Computed values

rhombohedral ScSbSeTe₂ (space group R3m, rhombohedral), (0001) plane strained biaxially by -1%
functional: vdW-DF-cx
remark: doubtful
electronic density of states near the Fermi level (within about 0.2 eV): 0.026 states/eV per atom

YCI, 2D slab, uniaxial Δa/a0 = +2.25% at fixed transverse dimensions, with a the shortest lattice vector
functional: GGA-PBEsol
electronic density of states near the Fermi level (within about 0.2 eV): 0.268 states/eV per atom
E(ε) − E(0): 3.016 meV/atom
in-plane uniaxial stress (+ tensile, − compressive): 2.213 N/m

trigonal TiCrAlC (space group P-3m1, trigonal), (0001) plane strained biaxially by -2%
functional: GGA-PBEsol
electronic density of states near the Fermi level (within about 0.2 eV): 0.495 states/eV per atom

cubic La₂FeAlO₆ (space group Fm-3m, cubic)
functional: RPBE
electronic density of states near the Fermi level (within about 0.2 eV): 0.462 states/eV per atom
spin polarization near the Fermi level: -100 %
maximum site-projected spin moment: 0.870 Bohr magnetons

trigonal Ge₂SbGaTe₅ (space group P3m1, trigonal), +3% (0001) biaxial strain, out-of-plane dimension fixed
functional: rev-vdW-DF2
remark: doubtful
electronic density of states near the Fermi level (within about 0.2 eV): 0.264 states/eV per atom

trigonal CdGe₂SnTe₅ (space group P3m1, trigonal)
functional: LDA
electronic density of states near the Fermi level (within about 0.2 eV): 0.595 states/eV per atom

rhombohedral SiC (space group R3m, rhombohedral)
functional: optB86b-vdW
electronic density of states near the Fermi level (within about 0.2 eV): 0.170 states/eV per atom

monoclinic Pb₂Ge₃Si₃ (space group Cm, monoclinic)
functional: r²SCAN
remark: doubtful
electronic density of states near the Fermi level (within about 0.2 eV): 0.038 states/eV per atom

Eu2HgAl (space group Fm-3m)
functional: LDA
remark: doubtful
electronic density of states near the Fermi level (within about 0.2 eV): 0.706 states/eV per atom
spin polarization near the Fermi level: 4.77 %

PtPd2Ni (space group Pmm2)
functional: GGA-PBE
electronic density of states near the Fermi level (within about 0.2 eV): 1.570 states/eV per atom
average band velocity magnitude at EF: 2.521 10⁵ m/s
spin polarization near the Fermi level: -45.19 %
maximum site-projected spin moment: 0.866 Bohr magnetons

rhombohedral TiMoCN (space group R3m, rhombohedral)
functional: GGA-PBEsol
electronic density of states near the Fermi level (within about 0.2 eV): 0.390 states/eV per atom
average band velocity magnitude at EF: 5.229 10⁵ m/s

tetragonal NbCoAl₂ (space group P4/mmm, tetragonal)
functional: GGA-PBEsol
electronic density of states near the Fermi level (within about 0.2 eV): 0.779 states/eV per atom
average band velocity magnitude at EF: 3.465 10⁵ m/s
spin polarization near the Fermi level: -18.59 %
maximum site-projected spin moment: 0.417 Bohr magnetons

cubic Ta₆AgAl (space group Pm-3, cubic)
functional: GGA-PBE
electronic density of states near the Fermi level (within about 0.2 eV): 1.351 states/eV per atom

cubic RbAgF₃ (space group Pm-3m, cubic), uniaxial strain ∥ [111]: +1%
functional: LDA
electronic density of states near the Fermi level (within about 0.2 eV): 0.257 states/eV per atom
E(ε) − E(0): 0.221 meV/atom
axial stress under uniaxial loading (tensile positive): 0.424 GPa

cubic CuAl (space group Pm-3m, cubic)
functional: PBE+D3(BJ)+SOC
electronic density of states near the Fermi level (within about 0.2 eV): 0.329 states/eV per atom
average band velocity magnitude at EF: 8.897 10⁵ m/s

orthorhombic HfTiSi₄ (space group F222, orthorhombic)
functional: optB88-vdW
electronic density of states near the Fermi level (within about 0.2 eV): 0.355 states/eV per atom

rhombohedral Ti₂CN (space group R-3m, rhombohedral)
functional: vdW-DF2
electronic density of states near the Fermi level (within about 0.2 eV): 0.386 states/eV per atom
average band velocity magnitude at EF: 5.238 10⁵ m/s

HfVTiN3 (space group P3m1)
functional: GGA-PBEsol
electronic density of states near the Fermi level (within about 0.2 eV): 0.477 states/eV per atom

NbSbBr (space group P3m1), +0.5% biaxial strain in the (0001) plane
functional: PBE+D3(BJ)
electronic density of states near the Fermi level (within about 0.2 eV): 0.712 states/eV per atom
average band velocity magnitude at EF: 3.435 10⁵ m/s
E(ε) − E(0): 0.658 meV/atom
mean in-plane stress σ∥ (positive = tensile): 0.813 GPa

IrCu2NiAl4 (space group Pmm2)
functional: LDA
electronic density of states near the Fermi level (within about 0.2 eV): 0.309 states/eV per atom

tetragonal TaNbCN (space group P4/mmm, tetragonal), (001) plane strained biaxially by -2.4%
functional: GGA-PBE
electronic density of states near the Fermi level (within about 0.2 eV): 0.362 states/eV per atom
average band velocity magnitude at EF: 8.861 10⁵ m/s
E(ε) − E(0): 34.21 meV/atom
mean in-plane stress σ∥ (positive = tensile): -21.75 GPa

orthorhombic Y₂AlSi₂ (space group Immm, orthorhombic), uniaxial strain ∥ [010]: +3%
functional: r²SCAN
electronic density of states near the Fermi level (within about 0.2 eV): 0.457 states/eV per atom
E(ε) − E(0): 4.312 meV/atom
axial stress under uniaxial loading (tensile positive): 2.624 GPa

orthorhombic Mn₂Co₃Pt₃ (space group Pmm2, orthorhombic)
functional: GGA-PBEsol
electronic density of states near the Fermi level (within about 0.2 eV): 1.469 states/eV per atom
spin polarization near the Fermi level: 17.15 %
maximum site-projected spin moment: 2.936 Bohr magnetons

tetragonal Ag₂CoSn (space group P4/nmm, tetragonal), +2.4% shear deformation between [001] and [110]
functional: LDA
electronic density of states near the Fermi level (within about 0.2 eV): 0.472 states/eV per atom
E(ε) − E(0): 1.003 meV/atom
tangential stress: 0.918 GPa

orthorhombic CoNiGeSi (space group Pmm2, orthorhombic)
functional: GGA-PBE
electronic density of states near the Fermi level (within about 0.2 eV): 0.524 states/eV per atom
average band velocity magnitude at EF: 3.259 10⁵ m/s

orthorhombic Ni₃Cu₃Al₂ (space group Pmm2, orthorhombic), in the Ni₃Cu₃Sn₂ lattice
functional: LDA
electronic density of states near the Fermi level (within about 0.2 eV): 0.546 states/eV per atom

MnNiSe2 (space group R3m), on the lattice of MnNiTe2
functional: rev-vdW-DF2
electronic density of states near the Fermi level (within about 0.2 eV): 0.559 states/eV per atom
average band velocity magnitude at EF: 3.003 10⁵ m/s
spin polarization near the Fermi level: 56.63 %
maximum site-projected spin moment: 3.310 Bohr magnetons

orthorhombic NiFeSeTe (space group Pmm2, orthorhombic)
functional: rev-vdW-DF2
electronic density of states near the Fermi level (within about 0.2 eV): 0.803 states/eV per atom
average band velocity magnitude at EF: 2.594 10⁵ m/s
spin polarization near the Fermi level: 38.12 %
maximum site-projected spin moment: 1.475 Bohr magnetons

face-centered cubic Hf
functional: GGA-PBEsol
electronic density of states near the Fermi level (within about 0.2 eV): 1.433 states/eV per atom
average band velocity magnitude at EF: 4.725 10⁵ m/s
ΔE vs. HCP: 68.16 meV/atom

cubic Ni₃Pd (space group Fm-3m, cubic)
functional: GGA-PBEsol
electronic density of states near the Fermi level (within about 0.2 eV): 1.651 states/eV per atom
spin polarization near the Fermi level: -69.60 %
maximum site-projected spin moment: 0.708 Bohr magnetons

orthorhombic CoAuGe₂ (space group Pmn2₁, orthorhombic), uniaxial strain ∥ [100]: -3%
functional: GGA-PBEsol
electronic density of states near the Fermi level (within about 0.2 eV): 0.421 states/eV per atom

B2 HfOs
functional: r²SCAN
electronic density of states near the Fermi level (within about 0.2 eV): 0.143 states/eV per atom